Compound; System; Functional; Remark; Result
amorphous In-Ga-Zn oxide (In:Ga:Zn = 3:2:1); "In atom (with a share of the trapped electrons; neighbours O at 2.09, 2.13 and 2.20 Å; nearest metal In at 2.93 Å; 4.35 Å from the defect) at an O vacancy holding one H (charge -1; as H on metal; the missing O was bonded to 2 In and 1 Ga; nearest metals Ga at 1.9 Å, In at 2.3 Å, In at 2.3 Å, In at 3.3 Å and In at 3.5 Å)"; LAK on r2SCAN geometries; "such values missed their lab check, which had only other elements; a learned potential made the glass; it may ionize in a larger cell; metals trap two of the electrons, and in HSE06 such forms are almost never as stable as charge +1"; "quadrupole coupling C_Q of ¹¹⁵In -364 MHz; field-gradient asymmetry η 0.47"
amorphous 1:1:2 indium-gallium-zinc oxide; "In atom (bonded to 5 O and 1 H; to 5 O without the defect; 1.87 Å from the defect) at interstitial H (charge -1; as H on metal; nearest metals Ga at 1.7 Å, In at 1.9 Å, Zn at 2.8 Å, Zn at 2.9 Å and Zn at 3.2 Å)"; r²SCAN; "such values missed their lab check, which had only other elements; a learned potential made the glass; usually not the lowest form at this charge; the sign means little, as η is near 1"; "quadrupole coupling C_Q of ¹¹⁵In -247 MHz; field-gradient asymmetry η 0.93"
amorphous oxide of In and Ga in the atomic ratio 1:1; "In atom (bonded to 7 O; to 6 O without the defect; 3.15 Å from the defect) at an O vacancy with one H 3.0 Å away (charge +1; as H on metal; the missing O was bonded to 2 In and 2 Ga; the metals nearest to the vacant site are In at 2.2 Å, Ga at 2.4 Å, Ga at 2.4 Å, In at 2.8 Å and Ga at 3.4 Å)"; LAK on r2SCAN geometries; "such values missed their lab check, which had only other elements; a learned potential made the glass"; quadrupole coupling C_Q of ¹¹⁵In -227 MHz
amorphous oxide of In and Ga in the atomic ratio 1:2; "In atom (bonded to 5 O and 1 H; to 6 O without the defect; 2.36 Å from the defect) at an O vacancy holding one H (charge -1; as H on metal; the missing O was bonded to 2 In and 1 Ga; nearest metals Ga at 1.6 Å, In at 2.4 Å, In at 2.5 Å, Ga at 3.2 Å and Ga at 3.4 Å)"; r²SCAN; "such values missed their lab check, which had only other elements; a learned potential made the glass; metals trap two of the electrons, and in HSE06 such forms are almost never as stable as charge +1; includes a lasting rearrangement of the glass"; "quadrupole coupling C_Q of ¹¹⁵In 388 MHz; field-gradient asymmetry η 0.61"
amorphous oxide of In and Zn in the atomic ratio 5:1; "In atom (bonded to 5 O; 3.79 Å from the defect) at interstitial H (charge -1; as H on metal; nearest metals In at 1.9 Å, In at 2.0 Å, In at 2.9 Å, In at 3.1 Å and In at 3.3 Å)"; LAK on r2SCAN geometries; "such values missed their lab check, which had only other elements; a learned potential made the glass; usually not the lowest form at this charge; includes a lasting rearrangement of the glass"; quadrupole coupling C_Q of ¹¹⁵In 220 MHz
amorphous oxide of In and Zn in the atomic ratio 2:1; In atom (bonded to 5 O at 2.08 to 2.26 Å), pristine structure from quench run 4; HSE06 on r2SCAN geometries; "such values missed their lab check, which had only other elements; a learned potential made the glass"; quadrupole coupling C_Q of ¹¹⁵In 173 MHz
non-crystalline In2O3; "In atom (bonded to 5 O; to 6 O without the defect; 2.20 Å from the defect) at an O vacancy (charge +2; the missing O was bonded to 3 In; nearest metals In at 2.1 Å, In at 2.2 Å, In at 2.4 Å, In at 2.8 Å and In at 3.3 Å)"; r²SCAN; "such values missed their lab check, which had only other elements; a learned potential made the glass"; "quadrupole coupling C_Q of ¹¹⁵In -88 MHz; field-gradient asymmetry η 0.86"
amorphous 10:1:1 indium-gallium-zinc oxide; In atom (bonded to 6 O at 2.08 to 2.58 Å), pristine structure from quench run 5; HSE06 on r2SCAN geometries; "such values missed their lab check, which had only other elements; a learned potential made the glass"; quadrupole coupling C_Q of ¹¹⁵In -353 MHz
amorphous oxide of In and Ga in the atomic ratio 3:1; "In atom (bonded to 5 O; 2.88 Å from the defect) at interstitial H (charge +1; as a hydroxyl; nearest metals In at 2.5 Å, In at 2.7 Å, In at 2.9 Å, In at 3.0 Å and In at 3.1 Å)"; r²SCAN; "such values missed their lab check, which had only other elements; a learned potential made the glass"; "quadrupole coupling C_Q of ¹¹⁵In 145 MHz; field-gradient asymmetry η 0.31"
amorphous 4:1:1 indium-gallium-zinc oxide; In atom (bonded to 5 O at 2.08 to 2.22 Å), pristine structure from quench run 7; HSE06 on r2SCAN geometries; "such values missed their lab check, which had only other elements; a learned potential made the glass"; quadrupole coupling C_Q of ¹¹⁵In -173 MHz
amorphous In-Ga-Zn oxide (In:Ga:Zn = 5:1:3); "In atom (bonded to 5 O; to 6 O without the defect; 2.39 Å from the defect) at an O vacancy (charge +2; the missing O was bonded to 1 In, 1 Ga and 1 Zn; nearest metals Ga at 1.8 Å, Zn at 2.1 Å, In at 2.4 Å, Zn at 3.3 Å and In at 3.4 Å)"; LAK on r2SCAN geometries; "such values missed their lab check, which had only other elements; a learned potential made the glass"; quadrupole coupling C_Q of ¹¹⁵In 133 MHz
amorphous oxide of In and Zn in the atomic ratio 1:2; "In atom (bonded to 6 O; 3.45 Å from the defect) at interstitial H (charge -1; as H on metal; nearest metals In at 1.9 Å, In at 2.0 Å, Zn at 2.8 Å, In at 2.9 Å and Zn at 3.1 Å)"; HSE06 on r2SCAN geometries; "such values missed their lab check, which had only other elements; a learned potential made the glass; usually not the lowest form at this charge"; quadrupole coupling C_Q of ¹¹⁵In -154 MHz
amorphous 2:3:1 indium-gallium-zinc oxide; "In atom (bonded to 6 O; 3.94 Å from the defect) at an O vacancy (charge +2; the missing O was bonded to 2 In, 1 Ga and 1 Zn; nearest metals In at 2.3 Å, In at 2.6 Å, Zn at 2.7 Å, Ga at 2.7 Å and In at 3.4 Å)"; HSE06 on r2SCAN geometries; "such values missed their lab check, which had only other elements; a learned potential made the glass"; quadrupole coupling C_Q of ¹¹⁵In 273 MHz
amorphous 2:1:3 indium-gallium-zinc oxide; "In atom (bonded to 6 O; to 5 O without the defect; 3.19 Å from the defect) at interstitial H (charge +1; as a hydroxyl; nearest metals Zn at 2.4 Å, Zn at 2.5 Å, Zn at 2.6 Å, Ga at 2.9 Å and Zn at 3.2 Å)"; LAK on r2SCAN geometries; "such values missed their lab check, which had only other elements; a learned potential made the glass; includes a lasting rearrangement of the glass"; quadrupole coupling C_Q of ¹¹⁵In 250 MHz
amorphous 2:1:2 indium-gallium-zinc oxide; "In atom (bonded to 6 O; 3.58 Å from the defect) at interstitial H (charge -1; as a hydroxyl; nearest metals In at 2.6 Å, In at 2.6 Å, Zn at 2.8 Å, In at 2.9 Å and Zn at 3.1 Å)"; LAK on r2SCAN geometries; "such values missed their lab check, which had only other elements; a learned potential made the glass; it may ionize in a larger cell; metals trap two of the electrons, and in HSE06 such forms are almost never as stable as charge +1"; quadrupole coupling C_Q of ¹¹⁵In 129 MHz
amorphous 5:1:6 indium-gallium-zinc oxide; In atom (bonded to 5 O at 2.07 to 2.24 Å), pristine structure from quench run 6; r²SCAN; "such values missed their lab check, which had only other elements; a learned potential made the glass"; "quadrupole coupling C_Q of ¹¹⁵In -151 MHz; field-gradient asymmetry η 0.64"
amorphous In-Ga oxide (In:Ga = 1:5); "In atom (bonded to 5 O; 3.12 Å from the defect) at interstitial H (charge -1; as a hydroxyl; nearest metals Ga at 2.6 Å, Ga at 2.7 Å, Ga at 2.8 Å, Ga at 2.9 Å and Ga at 3.0 Å)"; r²SCAN; "such values missed their lab check, which had only other elements; a learned potential made the glass; metals trap two of the electrons, and in HSE06 such forms are almost never as stable as charge +1; includes a lasting rearrangement of the glass"; "quadrupole coupling C_Q of ¹¹⁵In -151 MHz; field-gradient asymmetry η 0.41"
amorphous In-Ga-Zn oxide (In:Ga:Zn = 1:2:1); In atom (bonded to 6 O at 2.11 to 2.22 Å), defect-free, quenched sample 8; HSE06 on r2SCAN geometries; "such values missed their lab check, which had only other elements; a learned potential made the glass"; quadrupole coupling C_Q of ¹¹⁵In -94 MHz